Calculated properties

1. Ti₂VIr (space group Ama2): r2SCAN worst-axis resistivity scaling figure of merit ρ0 × λ 21.1 ×10⁻¹⁶ Ω m²